Computed values

Crystal  Symmetry  Case  Functional  Remark  Magnetic moment [Bohr magnetons per atom]
CoPtO4  I4_1md, tetragonal  antiferromagnetic order between adjacent (001) planes  r²SCAN  doubtful  0.00
MnCoNi2  Pmmm, orthorhombic  under biaxial strain of -0.75% in the (001) plane  DFT-LDA  -  0.00
Pt7Ni5  Pmm2, orthorhombic  under biaxial strain of +2% in the (010) plane  HSE12  -  0.63
Fe7Sn  I4/mmm, tetragonal  -3% uniaxial deformation along [001]  GGA-PBEsol  -  1.95
CoPdAu2In  P3m1, trigonal  -  r²SCAN  -  0.00
CaFeOTe  P2_1/m, monoclinic  ε_biax = +2% in the (001) plane, all other strains zero  HSE  -  0.00
Cu3SeF8  C222, orthorhombic  -  r²SCAN  -  0.08
K2MnSe2  Ibam  -  r²SCAN  not the ground state  1.00
NbMo2Se4Te2  P-6m2, hexagonal  -  TM  -  0.08
MnAg3  Pm-3m, cubic  -  BLYP  not the ground state  1.06
Cs4CrTe4  I-42m, tetragonal  -  DFT-LDA  -  0.22
CrInTe4  P2/m  -1.5% uniaxial strain along [010]  GGA-PBEsol  -  0.00
Mn2MoN  R3m  -2% biaxial strain in the (11-20) plane  r²SCAN  -  0.98
SrCuV2F11  I4/m, tetragonal  -  r²SCAN  -  0.17
TiCr2AlC2 (chromium titanium aluminum carbide)  P6_3/mmc, hexagonal  at a pressure of 20 GPa  OFR2  -  0.19
MnFe7  I4/mmm, tetragonal  -  OFR2  -  1.99
CrSn2O6  P42/mnm  -  HSE  -  0.22
La3FeAl2O9  Cmmm  -0.8% uniaxial strain along [010]  GGA-PBEsol  -  0.08
SmNiSi  I4_1md, tetragonal  -  PBEsol+U  -  1.78
Ta2MnSe4  C2/m, monoclinic  parallel spin alignment  optB86b-vdW  -  0.65
Fe3Zn  Fm-3m, cubic  -  PBEsol+SOC  -  1.71
Na2Mn3Cl8  R-3m  spins parallel  optB86b-vdW+U  -  1.15
ScCr2AlO6  R3  -  LDA+U  -  0.60
Ru6Cd5P  Immm, orthorhombic  -  r²SCAN  -  0.37